Computed values

Q: What does SG4 give for tetragonal Ge1 Ni1 Zn1 (space group P4/nmm, no. 129)?
A: The frequency of the lowest Γ-point optical mode (negative values denote imaginary frequencies) is 97.22 1/cm.

Q: What does rVV10 give for tetragonal ordered Au2Te0.5Se0.5 (space group P4mm, no. 99)?
A: The G_VRH is 11.71 GPa, the E_Hill is 31.17 GPa, the elastic tensor component C11 is 67.35 GPa, the elastic tensor component C12 is 27.83 GPa, the elastic tensor component C13 is 18.93 GPa and the elastic tensor component C33 is 32.46 GPa.

Task: estimate the HISS result for rhombohedral Al2 Ga3 P2 Sb3 (space group R3m, no. 160) (under biaxial strain of +1% in the (0001) plane).
Answer: frequency of the lowest Γ-point optical mode (negative values denote imaginary frequencies) 41.26 1/cm

Q: What does PBEsol give for orthorhombic Al1 Ga1 N3 Sc1 (space group Imm2, no. 44) (external pressure of 7.5 GPa) (remark: without LO-TO splitting)?
A: The highest phonon wavenumber at q = 0 (without LO–TO splitting) is 658 1/cm.

Task: estimate the PBEsol+D3 result for tetragonal As4 Be1 Mg1 Si2 (space group I-4, no. 82).
Answer: theoretical Eg^dir 1.009 eV

Task: estimate the PBEsol result for tetragonal Ba1 Ge1 Ir1 (space group P4/nmm, no. 129) (under biaxial strain of +3% in the (001) plane) (remark: without LO-TO splitting).
Answer: highest phonon wavenumber at q = 0 (without LO–TO splitting) 217 1/cm

Task: estimate the r2SCAN result for trigonal Al2 C2 Sr1 (space group P-3m1, no. 164) (under biaxial strain of -1% in the (0001) plane).
Answer: theoretical energy gap 0.65 eV

Q: What does PBEsol give for rhombohedral B2 Ca1 O6 Si1 (space group R-3, no. 148) ((11-20) plane strained biaxially by +2%, remaining dimensions unchanged)?
A: The low-frequency dielectric constant is 9.8.

Task: estimate the PET-OMat-S (machine-learned potential) result for hexagonal As1 Ru1 Ti1 (space group P-62m, no. 189) (remark: without LO-TO splitting).
Answer: highest phonon wavenumber at q = 0 (without LO–TO splitting) 287 1/cm

Task: estimate the LDA result for monoclinic Ca2 O6 Pt1 Sn1 (space group C2/m, no. 12).
Answer: mean atomic volume 11.3 A^3/atom

Task: estimate the PBEsol+U result for monoclinic Cu1 Ga1 S1 Se1 (space group Cc, no. 9).
Answer: mean atomic volume 19.8 A^3/atom

Q: What does r2SCAN give for monoclinic C1 N2 O3 Y6 (space group C2/m, no. 12)?
A: The theoretical energy gap is 0.00 eV.

Task: estimate the HSE06 result for tetragonal Cu1 Hg4 (space group I4/mmm, no. 139).
Answer: formation energy 0.09 eV/atom

Task: estimate the r2SCAN result for orthorhombic Ag2 Cs2 Te4 Ti1 (space group C222, no. 21).
Answer: low-frequency dielectric constant 9.1

Q: What does r2SCAN give for trigonal Ag2 K1 Na1 Se2 (space group P-3m1, no. 164)?
A: The theoretical energy gap is 0.45 eV.

Q: What does HSE06 give for orthorhombic Au3 B1 Ga2 (space group Pmm2, no. 25)?
A: The formation energy is 0.25 eV/atom.